First-principles data

## Bi4 O11 V2 in #14
DFT (r2SCAN) results
magnetic moment: 0.0 μ_B/atom

## Bi1 Cd1 O6 Sb1 in #149
r²SCAN+rVV10 results
magnetic moment: 0.0 μ_B/atom